At the HSE06 + a hydrogenic model with r2SCAN's band mass level, La on Cd's site in zinc-blende CdTe (F-43m) (remark: spin-orbit coupling matters here, and is left out; less sure for a partly filled d or f shell; this method missed its lab check) shows a (0/1+) defect level above the top of the valence band of 1.56 eV and a (0/1+) defect level below the bottom of the conduction band of 0.01 eV.
At the PBEsol level, the band of the symmetric N-H stretch of NH2 bonded to two Hf (3 modes per cell) at the reacting site before the step N-H* + HfCl4 → N-HfCl3* + HCl on monoclinic HfO2(001) surface after amination, with 3.8 bridging NH2 per nm² and 3.8 bridging OH per nm² (1.1 nm² surface cell) (remark: not checked against measurements; rough, from few k-points) shows an infrared intensity per cell, sum of the two in-plane polarizations of 0.8 km/mol.
According to r2SCAN, Fe_Ga with added H near the a-HfO2/a-InGaZnO4 interface (2.9 Å into the a-InGaZnO4 from interface 1) (remark: one site in one model; the glass itself may hold the carrier; not checked against measurements) has a thermodynamic charge-state transition energy (+2/+1) measured from the valence band top of amorphous InGaZnO4 of 0.55 eV.
According to LAK on r2SCAN geometries, an In atom (bonded to 6 O at 2.12 to 2.27 Å) in non-crystalline In-Zn oxide of metal composition In:Zn = 2:1 (defect-free, melt-quenched sample 5) (remark: such values missed their lab check, which had only other elements; a learned potential made the glass) has a ¹¹⁵In quadrupole coupling C_Q (eQV_zz/h) of -146 MHz.
According to r2SCAN, an O atom (bonded to 3 In and 1 Zn; 2.99 Å from the defect) at interstitial H (charge -1; as H on metal; nearest metals In at 1.8 Å, Zn at 1.9 Å, Ga at 2.7 Å, Zn at 2.8 Å and In at 3.6 Å) in amorphous In-Ga-Zn oxide (In:Ga:Zn = 2:1:2) (remark: such values missed their lab check; a learned potential made the glass; usually not the lowest form at this charge; includes a lasting rearrangement of the glass) has a ¹⁷O quadrupolar coupling constant C_Q of 4.40 MHz and an electric-field-gradient (EFG) asymmetry η of 0.27.
At the HISS level, chlorine incorporated in place of oxygen in an amorphous oxide of In, Ga and Zn in the atomic ratio 2:1:1 (threefold O site in the pristine host, with Ga at 1.84 Å, Zn at 1.86 Å and In at 2.14 Å) (remark: a learned potential made the glass; not checked against measurements; one site in one model; includes a lasting rearrangement of the glass) shows a Fermi level, counted upwards from the conduction band minimum, at which the ion takes two electrons and parts into a neutral O vacancy and a distant ion (charge +1) of 0.31 eV.
According to r2SCAN with semicore states, an O atom (bonded to 1 In, 1 Ga and 2 Zn at 1.93 to 2.23 Å) in amorphous In-Ga-Zn-O (In:Ga:Zn = 5:1:3) (defect-free, melt-quenched sample 5) (remark: such values missed their lab check; a learned potential made the glass) has a ¹⁷O quadrupolar coupling constant C_Q of -3.08 MHz.
At the r2SCAN+rVV10//rev-vdW-DF2 level, BN(C(CH3)(NCH3))(CH3)_ad → Me-amd_ad + B_ad at the cobalt (0001) surface (Me-amd: N,N'-dimethylacetamidinate) (remark: not checked against measurements) shows a reaction energy for separately adsorbed reactants and products of 1.34 eV.
According to HSE06, fluorine substituting for oxygen in amorphous InGaZnO4 generated with a cooling rate of 3 K/ps (on a threefold-coordinated O site with Ga (1.84, 1.86 Å) and In (2.20 Å) neighbors in the pristine host) (remark: a learned potential made the glass; not checked against measurements; one site in one model) has a Fermi level, counted upwards from the conduction band minimum, at which the ion takes two electrons and parts into a neutral O vacancy and a distant ion (charge +1) of 0.46 eV.
According to PW6B95-D3(BJ)//ωB97X-D3(BJ), the reactant complex of the gas-phase protolysis Pt(CH3)(cod)Cl + HCl → Pt(cod)Cl2 + CH4 (singlet; cod: 1,5-cyclooctadiene) (remark: not checked against measurements) has a H − H(separated reactants) at 298 K of -30.4 kJ/mol.
According to harmonic transition-state theory on RPBE//rev-vdW-DF2, the reaction Al(C2H5)2(hfac)* → Al(C2H5)2* + hfac* on Al/Cu-terminated θ-CuAl2(101) (hfac: hexafluoroacetylacetonate) (remark: the surface itself rearranges; the path may rise further; only an estimate, as no saddle converged) has a 300 °C reverse rate constant per site at unit coverages, log10(k/s⁻¹) of 8.3.
At the r2SCAN ΔSCF on r2SCAN+rVV10 geometries level, a Si atom (bonded to N and 3 C; one of 2 alike) of intact adsorbed SiMe3(NHSiMe3) on La2O3(0001) (hexagonal phase, clean surface) (coverage 0.83 × 10¹⁴ cm⁻²) (remark: not checked against measurements) shows an initial-state part of the Si 2p3/2 shift (relative to Si bonded to N and 3 C in gaseous SiMe3(NHSiMe3)) of 0.48 eV.
At the r2SCAN molecular dynamics level, the recoil ejection of H from the surface of Si(110), with one H on each top Si atom, then modified (added HCl: 3.2 per nm²) (kick along the outward normal to the H atom, which has 1 H-Si bond to the surface and lies 0.97 Å below the highest atom, 1.25 nm² cell at 0 K, one trajectory after a recoil of 4.168 eV) shows a height gained by the hydrogen atom after 1.95 fs of 0.54 Å, a height gained by the hydrogen atom after 4.18 fs of 1.06 Å, a height gained by the hydrogen atom after 7.2 fs of 1.55 Å, a height gained by the hydrogen atom after 11.71 fs of 2.01 Å, a height gained by the hydrogen atom after 19.15 fs of 2.51 Å and a height gained by the hydrogen atom after 29.19 fs of 3.07 Å.
According to r2SCAN+rVV10//rev-vdW-DF2, NH2 on C2H5/Ru(0001) at a precoverage of 5.9 C2H5/nm² (supercell area of 1.02 nm²) (remark: the same calculation in rev-vdW-DF2 missed its lab check on clean surfaces) has a formation energy relative to NH3(g) and H2(g) of -0.08 eV and an adsorption energy penalty vs. the clean surface (positive = weaker binding) of 0.74 eV.
At the TASK level, an N vacancy with added H near the interface of SiO2 on the polar faces of GaN (1.3 Å deep in GaN, interface 1, Ga-face (0001) GaN/SiO2) (remark: one site in one model; one charge is only metastable; the passivant doesn't stay bonded at the defect; includes a wider rearrangement of the stack; its depth differs with its charge; the same calculation in HSE06 missed its lab check) shows an E(0/-1) − EV, with EV of GaN of 4.30 eV and an E(0/-2) − EV, with EV of GaN of 3.46 eV.
According to PBEsol ΔSCF on r2SCAN geometries, the Mg–Ga complex (Mg_Si–Ga_Si) in α-quartz silica (charge -1, atom: Mg with 4 O at 1.81 to 2.02 Å, part of the defect) (remark: such values missed their lab check, which had only other elements; the frozen core may make Mg's shifts 10 to 20% too large) has a Mg 2p BE shift referenced to the magnesium-on-silicon defect with charge -2 of 2.81 eV.